{"formula": "CuO", "sg": "P4_2/mmc, No. 131", "case": "(001)-plane biaxial strain: -4.5%", "xc": "PBE", "remark": "doubtful", "lattice strain Δd/d0 of the (001) planes [%]": 3.582}
{"formula": "BiNaSe2", "sg": "P4/mmm, No. 123", "xc": "r2SCAN", "volume per atom [Å³ per atom]": 26}
{"formula": "CCr2N", "sg": "P4/mmm, No. 123", "xc": "PBE", "remark": "not the ground state", "enthalpy of formation [eV atom⁻¹]": -0.1}
{"formula": "ZrNbC2", "sg": "R-3m", "case": "-0.75% uniaxial strain along [0001]", "xc": "PET-MAD-S 1.6 (machine-learned potential)", "energy relative to the unstrained structure [meV per atom]": 0.827, "axial stress under uniaxial loading (tensile positive) [GPa]": -2.843}
{"formula": "Fe", "sg": "Fm-3m, No. 225", "xc": "PBE", "remark": "doubtful", "density of states within about 0.2 eV of the Fermi energy [states/eV per atom]": 1.732, "average band velocity magnitude at EF [10⁵ m/s]": 3.575, "Voigt–Reuss–Hill shear modulus [GPa]": 172.7, "VRH Young's modulus [GPa]": 431.4, "elastic constant C11 [GPa]": 425.6, "elastic constant C12 [GPa]": 217.3, "lab value": "Fe (Im-3m): Young's modulus = 197 GPa (298 K); Fe (α, Im-3m): shear modulus = 82 GPa (293 K)"}
{"formula": "GeI2", "case": "2D sheet", "xc": "r2SCAN", "average in-plane Young's modulus of the sheet [N/m]": 25.47}
{"formula": "AlBGaN3", "sg": "Cm, No. 8", "xc": "rev-vdW-DF2", "remark": "doubtful", "hole effective mass (harmonic mean over directions) [m_e]": 0.867}
{"formula": "CoPtSi2", "sg": "P4mm", "xc": "r2SCAN", "average band velocity magnitude at EF [10⁵ m/s]": 3.894}